Compound & Symmetry & Case & Functional & Remark & Result \\
\hline
tetragonal Yb₅Ni₄Sn₁₀ intermetallic & P4/mbm, #127 & - & r²SCAN & - & formation energy from the elements -0.5 eV atom⁻¹ \\
LiPoO2Br & P21/m & - & r²SCAN & - & electron density-of-states effective mass 2.9 m_0; effective density of states in the conduction band at room temperature 1.2e+20 cm⁻³; energy offset of the second conduction band from the first 0.54 eV; hole effective mass m_h* 2.5 m_0; DOS effective mass m*_DOS (holes) 5.1 m_0; effective density of states at the valence band edge at room temperature 2.9e+20 cm⁻³ \\
Ni5Zn3 & Cmmm & - & r²SCAN & - & σ_abs/V for a small spherical nanoparticle in water at λ = 400–700 nm 21 μm²/μm³; σ_abs/V for a small spherical nanoparticle in water at λ = 700–1350 nm 3.9 μm²/μm³ \\
monoclinic Ba₃CaCu₆La₂O₁₃ & Cm, #8 & - & r²SCAN+U & - & Ba 5p electron count per atom (filled states) 5.9; DOS-weighted average of E − E_VBM over occupied Ba 5p states -11.17 eV; La 5d electron count per atom (filled states) 1.2; DOS-weighted average of E − E_VBM over occupied La 5d states -3.01 eV; La 4f electron count per atom (filled states) 0.3; DOS-weighted average of E − E_VBM over occupied La 4f states -1.79 eV \\
monoclinic calcium dysprosium arsenide (Ca₃DyAs₃) & Cc, #9 & - & r²SCAN+rVV10 & - & electron mass in a direction 13° away from the perpendicular to the b–c plane 1.3 m_0; electron effective mass along b 1.3 m_0; effective mass m_n* for electrons 13° away from the c axis 2.1 m_0 \\
monoclinic C₁₄H₁₇NO₂ & P2₁, #4 & - & HSE06 & - & computed minimum direct band gap 5.35 eV; computed electronic band gap E_g with SOC included 5.35 eV \\
orthorhombic Mg₂PdPt intermetallic & Cmmm, #65 & - & r²SCAN & - & EFG V_zz (Mg) -0.80 ×10²¹ V/m²; Mg quadrupolar asymmetry parameter η_Q 0.43; magnitude of e²qQ/h at the Mg site 3.87 MHz; highest Mg NQR frequency 1.12 MHz; EFG V_zz (Pd) 4.56 ×10²¹ V/m²; Pd quadrupolar asymmetry parameter η_Q 0.62 \\
monoclinic tantalum molybdenum telluride (TaMo₂Te₆) & C2/m, #12 & - & r²SCAN+rVV10 & - & Fermi-level density of states 0.21 per eV per atom \\
orthorhombic Ca₃Ag₉Ga₂ intermetallic & Immm, #71 & - & r²SCAN & - & orbital-resolved DOS at E_F for Ca 3d (eV⁻¹ per Ca atom) 0.35; orbital-resolved DOS at E_F for Ag 4d (eV⁻¹ per Ag atom) 0.042; orbital-resolved DOS at E_F for Ga 4s (eV⁻¹ per Ga atom) 0.057; orbital-resolved DOS at E_F for Ga 4p (eV⁻¹ per Ga atom) 0.74 \\
tetragonal Y₄Mg₅Zr intermetallic & P4/mmm, #123 & - & r²SCAN & - & mean Bader atomic volume of yttrium 23.5 Å3; mean Bader atomic volume of magnesium 25.6 Å3; mean Bader atomic volume of zirconium 42.6 Å3 \\
orthorhombic InS₄Sb & Imma, #74 & - & r²SCAN & - & ΔE(VB1–VB2) 0.17 eV \\
monoclinic strontium chromium molybdenum oxide (Sr₂CrMoO₆) & P2₁/c, #14 & - & r²SCAN+U & - & volume per atom 12 A^3/atom \\
triclinic iridium ditelluride & P1̄, #2 & - & r²SCAN+rVV10 & - & single-crystal elastic constant C44 32.3 GPa; single-crystal elastic constant C55 32.1 GPa; single-crystal elastic constant C66 40.4 GPa; single-crystal elastic constant C14 -18.4 GPa; single-crystal elastic constant C15 -2.1 GPa; single-crystal elastic constant C16 -0.2 GPa \\
HoMo3B7 & Pnma & - & r²SCAN & - & first-neighbor distance r(B–B) 1.75 Å; d_NN(Mo–B) 2.23 Å; d_NN(Ho–B) 2.67 Å \\
BaSr2ZrO5 & Immm & - & r²SCAN shifted to the HSE06 gap & - & refractive index n_a at 589 nm 1.96; refractive index n_b at 589 nm 1.94; refractive index along the c axis at 589 nm 1.96 \\
Mg6ZnIn & P4/mmm & - & r²SCAN & - & ε_2^inter(3 eV) 5.2; ε_2^inter(5 eV) 0.92 \\
rhombohedral V₄Cr₂Ga intermetallic & R3̄m, #166 & - & r²SCAN & - & lightness in the CIE L*a*b* color space 79; a* value -2; CIE 1976 b* coordinate 0.00; chroma (C*_ab) 2 \\
LaZnSi & I-4m2 & - & r²SCAN & - & Bader partial charge averaged over La sites 1.45 e; Bader partial charge averaged over Zn sites -0.50 e; Bader partial charge averaged over Si sites -0.95 e \\
trigonal strontium calcium nickel phosphide (SrCaNi₂P₂) & P3̄m1, #164 & - & r²SCAN & metallic, and in good metals electrons carry most of the heat & Pugh's ratio B/G 1.87; longitudinal sound velocity 5.82 km s⁻¹; shear-wave speed c_s 3.26 km s⁻¹; mean acoustic wave velocity 3.63 km s⁻¹; Debye temperature T_D 406 K; minimum lattice contribution to the thermal conductivity 0.97 W/(m·K) \\
trigonal Mg₃TiZn₈ intermetallic & P3m1, #156 & - & r²SCAN & - & first-neighbor distance r(Zn–Zn) 2.49 Å; d_NN(Ti–Zn) 2.91 Å; d_NN(Mg–Zn) 2.93 Å \\
C26H36N4O6 & P-1 & - & r²SCAN+rVV10 & - & N 2p electron count per atom (filled states) 3.7; DOS-weighted average of E − E_VBM over occupied N 2p states -4.26 eV \\
orthorhombic CaNi₂Al₄ intermetallic & Pnma, #62 & - & r²SCAN & - & spectral reflectance R(λ) at 450 nm 47 %; spectral reflectance R(λ) at 550 nm 48 %; spectral reflectance R(λ) at 633 nm 62 %; spectral reflectance R(λ) at 650 nm 65 % \\
orthorhombic B₂GeNi₆ & Immm, #71 & - & r²SCAN & - & σ_abs/V for a small spherical nanoparticle in water at λ = 400–700 nm 20 μm²/μm³; σ_abs/V for a small spherical nanoparticle in water at λ = 700–1350 nm 5.0 μm²/μm³ \\
monoclinic copper cobalt chloride (CuCoCl₃) & C2/m, #12 & - & r²SCAN+U+rVV10 & - & electron effective mass parallel to the layers 9.1 m_0; electron density-of-states effective mass 8.6 m_0; effective density of states in the conduction band at room temperature 6.3e+20 cm⁻³; energy separation to the next conduction band of the same spin 0.00 eV; hole effective mass m_h* 3.4 m_0; hole mass m_h along the layers 2.3 m_0 \\
tetragonal calcium ruthenium rhodium germanide (Ca₂RuRhGe₂) & P4̄m2, #115 & - & r²SCAN & - & single-crystal elastic constant C11 173 GPa; single-crystal elastic constant C12 52.9 GPa; single-crystal elastic constant C13 44.6 GPa; single-crystal elastic constant C33 94.4 GPa; single-crystal elastic constant C44 37.3 GPa; single-crystal elastic constant C66 80.9 GPa \\
hexagonal HfZrNi₄Al₂ intermetallic & P6̄m2, #187 & - & r²SCAN & - & bare conduction-electron plasma energy E_p 4.43 eV; smallest eigenvalue of the unscreened plasma frequency tensor 3.69 eV; lowest plasmon energy 15.50 eV; absorptance averaged over the solar spectrum in the opaque limit 48 %; light transmittance τ_v of a 10 nm layer 30 %; spectral width of the indefinite-permittivity range 0.00 eV \\
monoclinic Sr₃MgAg₃ intermetallic & C2/m, #12 & - & r²SCAN & - & intraband plasma frequency 3.06 eV; RMS Fermi velocity 4.63 ×10⁵ m/s; ρλ 26.6 ×10⁻¹⁶ Ω m²; minimum plasma frequency 2.62 eV; maximum plasma energy ħω_p 3.34 eV; resistivity–mean free path product along the best axis 22.1 ×10⁻¹⁶ Ω m² \\
orthorhombic YMg₄Zn₂ intermetallic & Cmmm, #65 & - & r²SCAN & - & Bader partial charge averaged over Y sites 1.55 e; Bader partial charge averaged over Zn sites -2.31 e \\
CaLaIrO6 & P-31c & 193Ir Mössbauer spectrum & r²SCAN & - & chemical isomer shift of Ir relative to iridium metal 1.62 mm/s \\
hexagonal AsBNb₂ & P6₃/mmc, #194 & - & r²SCAN & - & formation energy from the elements -0.8 eV atom⁻¹ \\
Pt4GaSb & P4/mmm & - & r²SCAN & - & d_NN(Pt–Ga) 2.54 Å; d_NN(Pt–Sb) 2.69 Å \\
tetragonal B₂C₆F₈O₆Ru & I4/m, #87 & - & HSE06 & - & computed band gap E_g 7.2 eV \\